DFT results

gaseous InEtCl2, name: dichloro(ethyl)indium / binary-encounter-Bethe (BEB) theory on Hartree-Fock orbitals with an ωB97M-V threshold (remark: not checked against measurements) / total electron ionization cross section at 12 eV 0.227 Å² / total electron ionization cross section at 15 eV 1.86 Å² / total electron ionization cross section at 20 eV 5.43 Å² / total electron ionization cross section at 30 eV 10.2 Å² / total electron ionization cross section at 50 eV 14.2 Å² / total electron ionization cross section at 70 eV 15.1 Å²
vitreous AlN, one He atom, diffusion bottleneck in one simulation cell, ring of 4 Al + 4 N, center 1.69 Å from the nearest unperturbed host atom, closest contact d(He–Al) = 1.82 Å / r2SCAN+rVV10 (remark: not checked against measurements; a learned potential made the glass) / energy barrier for permeation from the gas phase to the highest saddle point on the most favourable path through the glass 2.18 eV / diffusion energy barrier ΔE_diff (top of the easiest pathway through the glass, with the lowest-energy site as zero) 1.59 eV / ΔZPE (permeation barrier) 0.09 eV
MoCl4 in P-31m / rev-vdW-DF2 (remark: has imaginary modes; open d shells are described poorly without a U) / maximum phonon frequency without LO-TO splitting 397 1/cm / phonon zero-point energy 0.038 eV per atom / phonon entropy at 298 K per mole of formula units 155.1 J/(mol K)
aqueous cleavage of the Si-O bond of Si(OH)3-OSi(OH)3 (a cluster model of SiO2) by water (helped by NH4⁺), extra explicit waters: 3, etchant: 1 M, mechanism: associative / PBE0-D3(BJ)/SMD//B3LYP-D4 (remark: this method missed its lab check; the change with temperature is unreliable) / log10(k_Eyring/s⁻¹) per bond at 80 °C with 1 mol/L etchant -0.8
CaPbPd in P-62m, hexagonal, relaxed using the r2SCAN functional / PBEsol + Boltzmann transport with a constant mean free path (remark: the same calculation in r2SCAN missed its lab check) / normal Hall coefficient at 295 K (low field along a, negative for n-type conduction) 2.30 ×10⁻¹⁰ m³/C / low-field ordinary R_H (295 K, H ∥ c) 6.51 ×10⁻¹⁰ m³/C / ordinary Hall coefficient R_0 in the weak-field limit at 295 K, averaged over directions (negative for electron-like carriers) 3.70 ×10⁻¹⁰ m³/C
low-density amorphous InGaZnO4 (5.24 g/cm³), In atom (bonded to 5 O; 3.89 Å from the defect) at interstitial H (charge +1; as a hydroxyl; nearest metals Zn at 2.7 Å, Zn at 2.7 Å, Zn at 2.7 Å, Zn at 3.5 Å and In at 3.8 Å) / r2SCAN (remark: not checked against measurements; a learned potential made the glass; without the cell's charged background, about 0.2 eV higher per unit of positive charge; with the core hole its sign may differ) / initial-state In 1s core-level binding energy shift relative to the In average in the defect-free film -0.17 eV / In 1s binding energy shift without final-state effects, relative to the same atom in the absence of the defect -0.02 eV
OsO4 on unpassivated, bare Cu(111), non-dissociative adsorption, θ = 1.14 nm⁻² / r2SCAN+rVV10 / E_def,surf 0.22 eV / deformation energy of the adsorbate 3.06 eV / E_int between the deformed adsorbate and surface -4.79 eV / ΔE_c,nl on adsorption (nonlocal dispersion term) -0.48 eV / ΔZPE_ads -0.06 eV / maximum harmonic frequency of the adsorbate 998 1/cm
bare tungsten(110), reaction Hf(OiPr)4 → Hf(OiPr)3* + OiPr* (Hf(OiPr)4 = tetraisopropoxohafnium) at a full inhibitor layer of acetylacetone (enol) (bound by Hacac → C5H7O2* + ½ H2; 2.7 per nm²), 1.48 nm² supercell / optB88-vdW//r2SCAN+rVV10 (remark: not checked against measurements; an unconfirmed saddle) / apparent barrier (transition state vs. separated reactants) 1.87 eV / surface reaction barrier starting from the adsorbed state 3.02 eV / ΔE‡ shift of the TS level by the inhibitor (inhibited − uninhibited, best site on each) 4.93 eV
*CH2CO → *CHCO + *H over Ni(111) / rev-vdW-DF2 (remark: not checked against measurements) / energy of reaction with all species adsorbed separately -0.42 eV
second transition state of Si-O bond rupture in the wet etching of SiO2 by aqueous NH2O⁻ (cluster model Si(OSiH3)2F-OSiH3), 3 further explicit waters, etchant at 1 mol/L, associative path; at this point: Si-O forms / B3LYP-D4/C-PCM / Si–O distance to the leaving group 1.725 angstrom / abs(ν_imag) 64 1/cm / r(Si–O, forming) 2.768 angstrom / attack angle relative to the bond to the leaving group 79 deg
gaseous Rh(CO)(NH3), name: ammine(carbonyl)rhodium / CCSD(T)//ωB97X-D3(BJ) (remark: not checked against measurements) / vertical ionization energy 7.08 eV / electron affinity (vertical) 0.82 eV / AEA 1.00 eV / vertical detachment energy of the anion 1.07 eV
wurtzite GaN with Y on 8.33% of the cation sites, (0001) film at -1% biaxial strain, one quasi-random Ga44Y4N48 cell, lowest unconstrained path found for polarization reversal in 48 formula units / r2SCAN+rVV10 / volume per cation site at the transition state 23.74 Å^3 / saddle-point c/a ratio 1.674 / computed band gap E_g (at the transition state) 2.26 eV